| formula | space group | method | cell volume per atom [Å^3/atom] |
|---|---|---|---|
| LaNiAs$_{2}$ (lanthanum nickel arsenide) | P4/nmm | r2SCAN | 20 |